Co$_{2}$Pt, film with its surfaces parallel to the (110) planes, around 7 Å thick, {100} surface in the parent cubic setting, substitutional Ni on the outermost Co sites | PBEsol | net magnetization: 0.94 Bohr magnetons per atom
Cl$_{6}$InMgV in P312, no. 149 | HSE06 | net magnetization: 0.22 Bohr magnetons per atom
EuPd$_{3}$, film with its surfaces parallel to the (111) planes, approximately 7 Å thick, with La on the outermost Eu sites | PBEsol+U | net magnetization: 0.58 Bohr magnetons per atom
MnNb$_{2}$Ru$_{3}$ in P4/mmm, no. 123 | PBEsol | net magnetization: 0.72 Bohr magnetons per atom
Co$_{6}$Fe$_{5}$Si in Immm, no. 71 | PBEsol+SOC | net magnetization: 1.87 Bohr magnetons per atom
RuSnTiV in F$\bar{4}$3m, no. 216, (110) slab, 11.1 Å thick | r2SCAN | net magnetization: 0.75 Bohr magnetons per atom
CoSnZn in Ama2, no. 40, (010) slab, 8.1 Å thick | PBEsol | net magnetization: 0.17 Bohr magnetons per atom
Co$_{8}$Ni$_{2}$Pt in C2/m, no. 12 | HSE06 (remark: doubtful: the cells may be in different spin or electronic states, so their differences needn't come from the stated change) | net magnetization: 1.62 Bohr magnetons per atom
AsMnRh in P6$_{3}$mc, no. 186 | HSE06 | net magnetization: 1.24 Bohr magnetons per atom
Ni$_{4}$Pd in I4/m, no. 87, (110) slab, 4.0 Å thick | HSE03 | net magnetization: 0.81 Bohr magnetons per atom
CsInVCl6 in P312, No. 149 | r²SCAN+rVV10 (remark: not the ground state) | net magnetization: 0.33 Bohr magnetons per atom
MnFe2Ge in Fm-3m, (110) surface, 6.0 Å film | PBEsol (remark: doubtful) | net magnetization: 0.28 Bohr magnetons per atom
Co$_{5}$Mo in P$\bar{6}$2m, no. 189, (10$\bar{1}$0) slab, 7.5 Å thick | HSE06 | net magnetization: 1.55 Bohr magnetons per atom
F$_{6}$FeMgSn in C2, no. 5, (100) slab, 5.3 Å thick | HSE12s | net magnetization: 0.44 Bohr magnetons per atom
Pt$_{3}$U in P6$_{3}$/mmc, no. 194, (0001) slab, 5.0 Å thick | r2SCAN | net magnetization: 0.47 Bohr magnetons per atom
Ba$_{2}$FeLaO$_{6}$ in Fm$\bar{3}$m, no. 225 | r2SCAN (remark: not the ground state) | net magnetization: 0.30 Bohr magnetons per atom